Simulation summary

With rev-vdW-DF2, we obtain for CHNC(CH3)NC adsorbed on Co(0001) (remark: some starts fell apart, so it may be short-lived) a shortest C–Co bond length between adsorbate and surface of 1.88 angstrom, a shortest N–Co bond length between adsorbate and surface of 1.88 angstrom, a longest C-N bond length in the adsorbate of 1.36 angstrom and a r(C–C) within the adsorbate of 1.49 angstrom.